Computed values

compound; space group; case; method; remark; surface energy [J/m²]
MgTiIrPt; I-4m2; (100) surface, 8.3 Å film; DFT-HSE06; doubtful: it includes the strain energy of another functional's geometry; 2.21
Cu2ZnCl4; I-42m; (101) surface, 4.7 Å film; DFT-PBEsol; -; 0.11
Sn2Ni3Zr2; R3m; (11-20)-oriented surface, film thickness 8.7 Å; DFT-PBEsol; -; 1.78
CuAgO2; P21/c; (0 1 0)-oriented surface, film thickness 9.8 Å; DFT-PBEsol; -; 1.14
Zn2NBr; Pna21; (100) surface, 12.4 Å film; SOGGA; doubtful: it includes the strain energy of another functional's geometry; 0.68
ordered CdS0.8Se0.2; R-3m; (11-20)-oriented surface, film thickness 7.7 Å; DFT-r2SCAN; -; 0.66
Mo2Ti3; R-3m; (0001)-oriented surface, film thickness 9.1 Å; DFT-PBEsol; -; 2.47
HgTl2Se2; Pbam; (0 1 0)-oriented surface, film thickness 22.8 Å; DFT-PBEsol; -; 0.28
AuNi2Zr2; P4/mbm; (1 0 0)-oriented surface, film thickness 10.4 Å; DFT-HSE06; doubtful: it includes the strain energy of another functional's geometry; 2.04
ZnRhZrMg; F-43m; (1 1 0)-oriented surface, film thickness 9.1 Å; MACE-MPA-0 (machine-learned potential); -; 1.28
AuBa3; R-3m; (11-20)-oriented surface, film thickness 6.9 Å; DFT-PBEsol; -; 0.44
In5N3P2; R3m; (11-20)-oriented surface, film thickness 5.6 Å; DFT (LDA); doubtful: it includes the strain energy of another functional's geometry; 0.94
ZnRu3Si2; P4/mmm; (1 0 1)-oriented surface, film thickness 11.1 Å; MS-PBEl; doubtful: it includes the strain energy of another functional's geometry; 2.58
full-Heusler BiAuSr2; -; (1 1 0)-oriented surface, film thickness 5.6 Å; PET-OMAD-S (machine-learned potential); -; 0.47
Co4FeMn5; P4/mmm; (1 1 0)-oriented surface, film thickness 5.9 Å; PET-OMat-S (machine-learned potential); -; 2.39
ordered GaP0.2Sb0.8; Imm2; (1 0 0)-oriented surface, film thickness 4.2 Å; PET-MAD-S 1.6 (machine-learned potential); -; 0.48